CN|Ge2|H with 15×10¹² electrons per cm² by Quantum ESPRESSO (PBE, charged gate) → Stark shift ΔEg 14 meV